First-principles data

We ran r2SCAN+rVV10//rev-vdW-DF2 on the reaction N2H4* → 2 NH2* on Ru(0001) precovered with 3.1 Me-amd per nm² (1.59 nm² cell, Me-amd: N,N'-dimethylacetamidinate) (remark: the same calculation in rev-vdW-DF2 missed its lab check on clean surfaces' barriers; any barrier to entering the layer is left out) and found that its TS energy vs. gas-phase reactant is -0.34 eV. When the dissociation of adsorbed MoI4 into adsorbed MoI3 and I on the Cl-covered, Si-terminated Mo3Si(110) surface (7.4 Cl nm⁻²) (surface cell area 1.35 nm²) is calculated with r2SCAN+rVV10//rev-vdW-DF2 (remark: the same calculation in rev-vdW-DF2 missed its lab check on clean surfaces' barriers; the layer rearranges into a higher form than its reference, and a lower one may exist; any barrier to entering the layer is left out), the TS energy vs. gas-phase reactant is -0.82 eV. We ran r2SCAN+rVV10//rev-vdW-DF2 on the dissociation of adsorbed SiH3CH3 into adsorbed SiH2CH3 and H on the F-covered, Si-terminated NbSi2(10-12) surface (16.3 F nm⁻²) (surface cell area 1.53 nm²) (remark: the same calculation in rev-vdW-DF2 missed its lab check on clean surfaces' barriers; the layer has a lower arrangement that the search missed; the surface itself rearranges; the layer rearranges into a higher form than its reference, and a lower one may exist; may include a further rebuilding of the surface) and found that its TS energy vs. gas-phase reactant is 1.24 eV. When CH3CH2I* decomposition to CH3CHI* and H* on the (110) face of molybdenum carrying 2.3 acetylacetonate groups per square nanometer (1.75 nm² cell, acac: acetylacetonate) is calculated with RPBE//rev-vdW-DF2 (remark: the layer has a lower arrangement that the search missed; any barrier to entering the layer is left out), the TS energy vs. gas-phase reactant is 1.74 eV. When the elementary step HCOOH* → HCOO* + H* on PF3-covered Rh(111) with 3.0 preadsorbed PF3 per nm² (surface cell area 1.01 nm²) is calculated with RPBE//rev-vdW-DF2 (remark: any barrier to entering the layer is left out), the TS energy vs. gas-phase reactant is 0.52 eV. When the reaction Ti(CH3)2Cp2* → Ti(CH3)2(Cp)* + (Cp)* on Si-terminated C54-TiSi2(111) precovered with 5.5 I per nm² (surface cell area 1.82 nm²) is calculated with RPBE//rev-vdW-DF2 (remark: DFT didn't follow the whole path), the TS energy vs. gas-phase reactant is 2.50 eV. When dissociation of adsorbed WO2Cl2 into WOCl2* and O* on Si-terminated WSi2(112) (tetragonal phase) bearing 4.8 CH3 per nm² (surface cell area 1.24 nm²) is calculated with RPBE//rev-vdW-DF2 (remark: the saddle has no imaginary mode on a rigid slab; the surface itself rearranges; the layer rearranges into a higher form than its reference, and a lower one may exist), the TS energy vs. gas-phase reactant is 1.41 eV and the transition-state energy relative to that on the clean surface, both referenced to the gas phase is 1.68 eV. When the elementary step (CH3)2NNH2* ⟶ CH3N(CH2)NH2* + H* on an Ir(111) surface precovered with hexafluoroacetylacetonate at 1.9 nm⁻² (1.61 nm² cell, hfac: hexafluoroacetylacetonate) is calculated with r2SCAN+rVV10//rev-vdW-DF2 (remark: the same calculation in rev-vdW-DF2 missed its lab check on clean surfaces' barriers; any barrier to entering the layer is left out), the TS energy vs. gas-phase reactant is -1.85 eV.